Formula, Space group, Theory, Result
La3NiAg, C2/m, r²SCAN, elastic constant C46 -4.9 GPa
Ge(SO3)2, P21/c, r²SCAN, elastic constant C46 8.3 GPa
V8Cr2Co, C2/m, r²SCAN, elastic constant C46 -42.4 GPa
Ni7Pt5, P2, r²SCAN, elastic constant C46 -26.2 GPa
Fe5Pd, Cmmm, r²SCAN, elastic constant C44 45.9 GPa; elastic constant C55 81.3 GPa; elastic constant C66 94.4 GPa
Gd2OS2, P21/c, r²SCAN, elastic constant C44 47.9 GPa; elastic constant C55 37.0 GPa; elastic constant C66 55.0 GPa; elastic constant C15 -10.8 GPa; elastic constant C25 -1.7 GPa; elastic constant C35 -5.2 GPa
Ge(SeO3)2, P21/c, r²SCAN, elastic constant C11 159 GPa; elastic constant C12 32.4 GPa; elastic constant C13 24.3 GPa; elastic constant C22 40.8 GPa; elastic constant C23 33.6 GPa; elastic constant C33 64.9 GPa
SrCo(PO4)2, C2/m, r2SCAN+U, elastic constant C46 -11.1 GPa